Simulation summary

hydrogen-covered silicon (001) 2×1 surface, reaction H* + H* → H2(g) (recombinative desorption) at the two atoms of one dimer (Si-H and Ge-H), 2.36 nm² cell by r²SCAN+rVV10 (remark: not checked against measurements; other bonds change too; the surface rearranged as it relaxed) → ΔE_rxn (separated products) 1.84 eV, reaction energy to the adsorbed products, before desorption 1.79 eV, energy needed to release the adsorbed product into the gas phase 0.05 eV
amorphous InGaZnO4 (a-InGaZnO4), O atom (bonded to 2 Ga and 1 Zn; 2.87 Å from the defect) at an O vacancy (charge 0; the missing O was bonded to 3 In and 1 Ga; nearest metals Ga at 1.4 Å, In at 1.9 Å, In at 2.2 Å, In at 2.6 Å and Ga at 3.4 Å) by r²SCAN (remark: such values missed their lab check; a learned potential made the glass) → ¹⁷O quadrupolar coupling constant C_Q 5.71 MHz, quadrupole asymmetry parameter η 0.27
Sc–Ir pair (neutral atoms, isolated), lowest electronic state found, head-on collision, by centre-of-mass energy by scalar-relativistic CCSD(T) (remark: not checked against measurements) → minimum approach distance at an energy of 300 eV 0.847 Å
alpha-Al2O3, arsenic replacing aluminum, neutral, averaged over directions by PBEsol (partly with r²SCAN force constants) + T-matrix and Boltzmann transport (remark: the same calculation in r2SCAN missed its lab check) → κ_L at 300 K with 1 × 10¹⁷ defects/cm³ 36.4 W m-1 K-1, phonon heat conductivity for 1 × 10¹⁸ defects per cubic centimetre at 300 K 36.3 W m-1 K-1, lattice thermal conductivity κ_l (300 K, 1e19 defects/cm³) 35.0 W m-1 K-1, lattice thermal conductivity κ_L (300 K, 1e20 defects/cm³) 27.9 W m-1 K-1, phononic thermal conductivity at 300 K with 1 × 10²¹ defects per cubic centimetre 14.9 W m-1 K-1
NiSi (space group Pnma), dissolved Co, rich limits set by the pure elements or spontaneous vacancies, ignoring other compounds by r²SCAN (remark: this method missed its lab check; this route is in doubt) → equilibrium activation energy for diffusion by the Si vacancy mechanism, relative to its most stable site (Ni-rich limit) 2.41 eV, Si-rich equilibrium activation enthalpy of diffusion via V_Si, with its most stable site as the zero of energy 5.25 eV
reaction Ru(EtCp)* + H* → Ru* + EtCpH* on Al-terminated RuAl(100), EtCpH: 1-ethylcyclopentadiene by rev-vdW-DF2 (remark: this method puts whole depositions too far uphill) → surface reaction energy ΔE, each adsorbate in its own cell 1.58 eV
MgCp2 adsorbed on α-cristobalite SiO2(101) with 4.9 single silanols per nm², coverage 0.61 per nm², intact by ωB97M-V//r²SCAN+rVV10 (remark: the same calculation in r2SCAN+rVV10 missed its lab check; partly dissociated, with a bond stretched by over 18%) → adsorption energy E_ads (negative = exothermic) -0.83 eV
gas-phase ion-pair formation e⁻ + TiF4(PMe3) → TiF3(PMe3)⁺ + F⁻ + e⁻ by ωB97M-V//ωB97X-D3(BJ) (remark: not checked against measurements) → thermochemical threshold at 0 K 8.53 eV